Crystal & Case & Method & Remark & Quadrupole coupling C_Q of ⁷¹Ga [MHz] \\
\hline
amorphous InGaZnO4 of low density (4.75 g/cm³) & Ga atom (bonded to 4 O at 1.81 to 1.91 Å) (the higher in coupling of 2 such), defect-free, quenched sample 1 & LAK on r2SCAN geometries & such values missed their lab check; a learned potential made the glass & -17.9 \\